DFT results

When Ti$_{2}$MoNi in P4/mmm, tetragonal is calculated with EAM (force field), the C44 is 87.53 GPa, the ν (Hill average) is 0.312, the longitudinal sound speed in the polycrystalline material is 5.720 km/s, the S-wave velocity of the polycrystalline material is 2.990 km/s and the θ$_{D}$^el is 399.4 K. When Mn$_{3}$Si in R$\bar{3}$m, rhombohedral is calculated with PBEsol, the C44 is 159.4 GPa, the highest spin magnetic moment among all atomic sites is 1.603 μ_B, the ν (Hill average) is 0.351, the longitudinal sound speed in the polycrystalline material is 6.878 km/s, the S-wave velocity of the polycrystalline material is 3.296 km/s and the θ$_{D}$^el is 495.1 K. Measurements on Mn3Si (D0_3, Fm-3m) find an ordered moment of 0.19 μB (for Mn, 4.2 K, B/D sites). We ran PET-OMat-S (machine-learned potential) on Hf$_{2}$NbCN$_{2}$ in I4mm, tetragonal and found that its C44 is 118.9 GPa, its ν (Hill average) is 0.258, its longitudinal sound speed in the polycrystalline material is 6.275 km/s, its S-wave velocity of the polycrystalline material is 3.585 km/s and its θ$_{D}$^el is 521.9 K. When Ni2AuSn2Sb2 in R-3m is calculated with SevenNet-0 (machine-learned potential), the C44 is 15.36 GPa, the ν (Hill average) is 0.417, the longitudinal sound speed in the polycrystalline material is 3.337 km/s, the S-wave velocity of the polycrystalline material is 1.259 km/s and the θ$_{D}$^el is 155.0 K. When Sc$_{2}$Cu$_{3}$ in I4/mmm, tetragonal is calculated with MACE-MPA-0 (machine-learned potential), the C44 is 52.23 GPa, the ν (Hill average) is 0.292, the longitudinal sound speed in the polycrystalline material is 5.103 km/s, the S-wave velocity of the polycrystalline material is 2.765 km/s and the θ$_{D}$^el is 363.9 K. We ran SevenNet-0 (machine-learned potential) on ordered PbSnS$_{1.5}$Se$_{0.5}$ in R$\bar{3}$m, rhombohedral and found that its C44 is 27.39 GPa, its ν (Hill average) is 0.389, its longitudinal sound speed in the polycrystalline material is 3.195 km/s, its S-wave velocity of the polycrystalline material is 1.362 km/s and its θ$_{D}$^el is 153.2 K. We ran HSE06 on Cd2STe in I-42d and found that its C44 is 24.09 GPa, its ν (Hill average) is 0.347, its longitudinal sound speed in the polycrystalline material is 3.639 km/s, its S-wave velocity of the polycrystalline material is 1.760 km/s and its θ$_{D}$^el is 189.4 K. When ordered Zr$_{0.5}$Ti$_{0.5}$PtSi in R3m, rhombohedral is calculated with PET-MAD-S 1.6 (machine-learned potential), the C44 is 59.83 GPa, the ν (Hill average) is 0.329, the longitudinal sound speed in the polycrystalline material is 5.354 km/s, the S-wave velocity of the polycrystalline material is 2.705 km/s and the θ$_{D}$^el is 345.1 K. We ran MEAM (force field) on Pd$_{5}$Ni$_{2}$ in I4/mmm, tetragonal and found that its C44 is 78.16 GPa, its ν (Hill average) is 0.362, its longitudinal sound speed in the polycrystalline material is 4.886 km/s, its S-wave velocity of the polycrystalline material is 2.275 km/s and its θ$_{D}$^el is 318.7 K. We ran SevenNet-l3i5 (machine-learned potential) on LaLuO$_{3}$ in P6$_{3}$/mmc, hexagonal and found that its C44 is 63.76 GPa, its ν (Hill average) is 0.305, its longitudinal sound speed in the polycrystalline material is 5.224 km/s, its S-wave velocity of the polycrystalline material is 2.767 km/s and its θ$_{D}$^el is 363.8 K. When CoPt in I4$_{1}$/amd, tetragonal is calculated with EAM (force field), the C44 is 94.14 GPa, the ν (Hill average) is 0.377, the longitudinal sound speed in the polycrystalline material is 4.487 km/s, the S-wave velocity of the polycrystalline material is 1.997 km/s and the θ$_{D}$^el is 286.2 K. We ran PET-OMat-S (machine-learned potential) on La$_{2}$Rh$_{3}$NiAs$_{4}$ in P$\bar{4}$m2, tetragonal and found that its C44 is 38.52 GPa and its ν (Hill average) is 0.388.